{"compound": "C dangling bond (backed by three C, a C on a Si site of the top layer) with N in place of the C near the interface of SiO2 on the polar faces of 4H-SiC (model 4)", "system": "Si-face (0001) 4H-SiC under study at interface 1 with SiO2, defect depth 1.1 Å in the 4H-SiC", "method": "r2SCAN", "remark": "one site in one model; the same calculation in HSE06 missed its lab check", "(+1/0) charge transition level above the VBM of 4H-SiC [eV]": 0.46}